Simulation summary

protolytic elimination of CH₄ from Ga(CH₃)₃ + CH₃CH₂OH to form Ga(CH₃CH₂O)(CH₃)₂ in the gas phase
functional: ωB97X-D3(BJ)
activation entropy at 298 K and 1 bar (from separated reactants, singlet path): -170.4 J/(mol K)
zero-point contribution to the activation enthalpy (from separated reactants, singlet path): -3.9 kJ/mol

abstraction Ti(CH₃)Cl₃(g) + NH₂(g) → Ti(CH₂)Cl₃(g) + NH₃(g)
functional: ωB97X-D3(BJ)
activation entropy at 298 K and 1 bar (from separated reactants, doublet path): -125.7 J/(mol K)
zero-point contribution to the activation enthalpy (from separated reactants, doublet path): -1.6 kJ/mol

gas-phase ligand exchange MoH2(EtCp)2 + SiH2Cl2 → MoH(EtCp)2Cl + SiH3Cl
functional: ωB97X-D3(BJ)
activation entropy at 298 K and 1 bar (from separated reactants, singlet path): -186.6 J/(mol K)
zero-point contribution to the activation enthalpy (from separated reactants, singlet path): 3.5 kJ/mol

silyl-transfer reaction NiCl₂ + Si₂Cl₆ → Ni(SiCl₃)Cl + SiCl₄ in the gas phase
functional: ωB97X-D3(BJ)
activation entropy at 298 K and 1 bar (from separated reactants, triplet path): -168.5 J/(mol K)
zero-point contribution to the activation enthalpy (from separated reactants, triplet path): 2.3 kJ/mol

gas-phase protolysis Pt(CH3)2CpF + HF → Pt(CH3)CpF2 + CH4
functional: ωB97X-D3(BJ)
activation entropy at 298 K and 1 bar (from separated reactants, singlet path): -138.3 J/(mol K)
zero-point contribution to the activation enthalpy (from separated reactants, singlet path): -2.6 kJ/mol

gas-phase reaction Al(iPr-amd)Cl2 → Al(CH3)Cl2 + CH3CH(CH3)NCNCH(CH3)CH3, iPr-amd: N,N'-diisopropylacetamidinate
functional: PBE0-D3(BJ)
remark: the same calculation in ωB97M-V missed its lab check on main-group barriers; the saddle lies below the separated products; a bond opens before this saddle, over an unknown barrier
activation entropy at 298 K and 1 bar (one step): 12 J/(mol K)

protolytic elimination of HF from RhF₆ + CH₃CH₂OH to form Rh(CH₃CH₂O)F₅ in the gas phase
functional: ωB97X-D3(BJ)
activation entropy at 298 K and 1 bar (from separated reactants, quartet path): -118.1 J/(mol K)
zero-point contribution to the activation enthalpy (from separated reactants, quartet path): -10.2 kJ/mol

oxygen atom transfer between RuCl₂(CO)₂ and N₂O to give RuOCl₂(CO)₂ and N₂ in the gas phase
functional: ωB97X-D3(BJ)
activation entropy at 298 K and 1 bar (from separated reactants, singlet path): -142.2 J/(mol K)
zero-point contribution to the activation enthalpy (from separated reactants, singlet path): -4.9 kJ/mol

the gas-phase protolysis IrH(PF3)4 + HCl → IrCl(PF3)4 + H2
functional: ωB97X-D3(BJ)
activation entropy at 298 K and 1 bar (from separated reactants, singlet path): -120.4 J/(mol K)
zero-point contribution to the activation enthalpy (from separated reactants, singlet path): -2.5 kJ/mol

the gas-phase protolysis Pt(CH3)CpI2 + HI → PtCpI3 + CH4
functional: ωB97X-D3(BJ)
activation entropy at 298 K and 1 bar (from separated reactants, singlet path): -146.6 J/(mol K)
zero-point contribution to the activation enthalpy (from separated reactants, singlet path): -0.8 kJ/mol

ligand-exchange pathway from ReF₆ + SiH₂I₂ to ReF₅I + SiH₂FI in the gas phase
functional: ωB97X-D3(BJ)
activation entropy at 298 K and 1 bar (from separated reactants, doublet path): -179.5 J/(mol K)
zero-point contribution to the activation enthalpy (from separated reactants, doublet path): 7.0 kJ/mol

gas-phase protolysis Pt(CH3)CpF2 + HF → PtCpF3 + CH4
functional: ωB97X-D3(BJ)
activation entropy at 298 K and 1 bar (from separated reactants, singlet path): -136.6 J/(mol K)
zero-point contribution to the activation enthalpy (from separated reactants, singlet path): 2.0 kJ/mol